compound; space group; theory; volume [Å³/atom]
CsAuThSe3; Cmcm; r2SCAN+rVV10; 30.7
Gd3Fe4AmO12; Pm; r2SCAN+U; 11.6
Sr2SnTe2S2; P2_1/m; r2SCAN+rVV10; 30.2
Pd5AuBi; P4/mmm; r²SCAN; 17.6
SrCdCoF6; P-31c; r2SCAN+U; 15.4
Ti10AlSb5; I422; r²SCAN; 18.1
Rh6In5Ga; Cmmm; r²SCAN; 16.0
C12H9GdN2O8; Cc; r2SCAN+rVV10; 10.1
NaRaTiNbO6; F-43m; r²SCAN; 12.8
Zr2Sn; P4/nmm; r²SCAN; 23.0
VFeGa; I4mm; r²SCAN; 12.9
Sr3InO; C2/m; r2SCAN+rVV10; 32.3